Calculated properties

Calculations on Sn4Zn2S3Se3 in P3m1 with PBEsol (remark: without LO-TO splitting) yield a maximum zone-center phonon frequency (no LO-TO splitting) of 322 cm-1.
Calculations on PdRh₂ in P-3m1 with PBEsol yield a mean atomic volume of 14 Å³/atom.
With HSE12, we obtain for Ta6CN2 in P312 a density of states N(E) averaged over approximately EF ± 0.2 eV of 0.223 states/eV per atom, a Voigt–Reuss–Hill shear modulus of 175.2 GPa, a VRH Young's modulus of 442.3 GPa, an elastic stiffness c11 of 535.0 GPa, an elastic stiffness c12 of 191.5 GPa and an elastic stiffness c13 of 194.6 GPa.
With SevenNet-l3i5 (machine-learned potential), we obtain for MgCoMn3O8 in P63mc (remark: not the ground state) a Voigt–Reuss–Hill shear modulus of 50.39 GPa, a VRH Young's modulus of 133.7 GPa, an elastic stiffness c11 of 239.5 GPa, an elastic stiffness c12 of 113.1 GPa, an elastic stiffness c13 of 81.37 GPa and an elastic stiffness c33 of 158.8 GPa.